Task: estimate the r2SCAN+rVV10 result for a free-standing (010) film of 3 cation layers cut from monoclinic (P21/c) HfO2 (bare) (remark: this method missed its lab check; it may have no barrier to the lower form; only metastable).
Answer: deviation of the cation interplanar spacing d_1,2 from its bulk value (planes indexed from the surface, averaged over the two film surfaces) -0.3 %

Task: estimate the HSE06 on r2SCAN geometries result for an H atom (neighbours In at 1.81 Å (which has 5 O), Zn at 1.81 Å (4 O); nearest O at 2.63 and 2.86 Å) at an O vacancy holding one H (charge 0; as H on metal; the missing O was bonded to 1 In, 1 Ga and 1 Zn; nearest metals Zn at 1.7 Å, In at 2.0 Å, Ga at 2.4 Å, Ga at 3.4 Å and Ga at 3.6 Å) in a-InGaZnO4 model prepared by cooling at 3 K/ps (remark: a learned potential made the glass; this form is never the stable one in HSE06).
Answer: s-orbital spin population in the atom's PAW sphere 0.001 electrons

Task: estimate the ωB97M-V//ωB97X-D3(BJ) result for the gas-phase dissociation BMe2(NH2)⁺ → BMe(NH2)⁺ + CH3 (remark: not checked against measurements).
Answer: energy of dissociation at 0 K 0.78 eV

Task: estimate the r2SCAN ΔSCF on r2SCAN+rVV10 geometries result for a Cl atom (bonded to 3 Mo of the surface) of the adsorbed product of the step BCl3 → BCl2* + Cl* on adsorbate-free Mo(110) (coverage 0.89 per nm²) (remark: its lab check passed, but had no case like this; the product may have lower forms).
Answer: Cl 2p3/2 XPS peak position on a Fermi-referenced binding-energy scale calibrated with one measured line 199.41 eV

Q: What does RPBE//rev-vdW-DF2 give for the reaction CHC(O)CHCCHC* → CCHCCHCO* + CH* on Ru(0001)?
A: The activation energy from the adsorbed reactant is 0.12 eV.

Task: estimate the r2SCAN ΔSCF on r2SCAN+rVV10 geometries result for a C atom (in C5H14InO; bonded to H, O and 2 C) of reacted InMe2(OiPr) (turned into C5H14InO (with H from the slab, on O)) on (101)-oriented α-cristobalite SiO2 with a single-silanol surface concentration of 4.9 × 10¹⁴ cm⁻² (coverage 0.61 per nm²) (remark: its lab check passed, but had no case like this; other products may be lower).
Answer: E_B(C 1s) (adsorbate-free surface E_vac = 0, calibrated to one experimental line) 292.73 eV

Task: estimate the r2SCAN meta-GGA result for Ni-site Cl at the [1-10] symmetric tilt Σ3 (112) grain boundary in CsCl-type NiAl (one solute atom per 0.80 nm²) (remark: not checked against measurements).
Answer: Rice-Wang change in work of separation per solute atom, solute at its most stable site on either fracture surface (negative if embrittling) -5.42 eV, change in work of separation per area, solute in the most favourable surface site on either side of the fracture -1.08 J/m2 and segregation energy at the free surface for the solute in its preferred site on either fracture surface, zero at a substitutional site in bulk NiAl (negative = segregates) -6.04 eV

Task: estimate the r2SCAN ΔSCF on r2SCAN+rVV10 geometries result for a Cl atom (bonded to Al of the surface) of the adsorbed product of the step MoOCl4 → MoOCl3* + Cl* on adsorbate-free Al(111) (coverage 0.91 per nm²) (remark: not checked against measurements; the product may have lower forms).
Answer: Cl 2p3/2 BE shift (after adding the work function of the surface without adsorbates, reference: Cl attached to Mo in MoOCl4 vapor) -3.80 eV, Cl 2p3/2 CLS in the initial-state approximation, relative to Cl bonded to Mo in gas-phase MoOCl4, after addition of the adsorbate-free slab's work function -1.89 eV and electronic relaxation part of the work-function-corrected chlorine 2p3/2 XPS shift vs. Cl attached to Mo in MoOCl4 vapour (Φ of the adsorbate-free surface added) -1.91 eV

Task: estimate the scalar-relativistic r2SCAN result for the krypton–silver neutral-atom pair in isolation (lowest electronic state found, spin-unrestricted).
Answer: number of excess majority-spin electrons at a distance of 0.8 Å 1, number of excess majority-spin electrons at a distance of 0.9 Å 1, number of excess majority-spin electrons at a distance of 1 Å 1, number of excess majority-spin electrons at a distance of 1.1 Å 1, number of excess majority-spin electrons at a distance of 1.2 Å 1 and number of excess majority-spin electrons at a distance of 1.3 Å 1

Q: What does optB88-vdW//rev-vdW-DF2 give for an adlayer of NiCp on Ni(111) (1.32 nm² cell) (remark: not checked against measurements; lies above a mixture of thinner and denser layers in rev-vdW-DF2)?
A: The average formation energy per adsorbate at a coverage of 2.3 nm⁻², relative to bulk Ni and gas-phase CH4 and H2 is 5.19 eV.

Task: estimate the r2SCAN+rVV10 result for TiN (100) surface, bare before adsorption, with 1.4 × 10¹⁴ Br atoms/cm² adsorbed (0.71 nm² cell).
Answer: average Bader charge, before surface modification, on surface Ti atoms that receive 1 added Br 1.84 e, mean Bader charge of surface Ti bonded to 1 added Br, after modification 1.93 e, average backbond length to N before the modification for surface Ti bound to 1 of the added Br (intact backbonds only) 2.092 Å and average length of the unbroken Ti–N back bonds after surface modification, for surface Ti atoms with 1 added Br attached 2.139 Å

Task: estimate the HSE06 on r2SCAN geometries result for an O atom (bonded to 1 In, 1 Ga and 1 Zn; 3.30 Å from the defect) at interstitial H (charge +1; as a hydroxyl; nearest metals Ga at 2.4 Å, In at 2.5 Å, Ga at 2.7 Å, Ga at 2.8 Å and In at 3.2 Å) in a-InGaZnO (In:Ga:Zn = 2:2:1) (remark: such values missed their lab check; a learned potential made the glass).
Answer: oxygen-17 quadrupolar coupling C_Q 5.36 MHz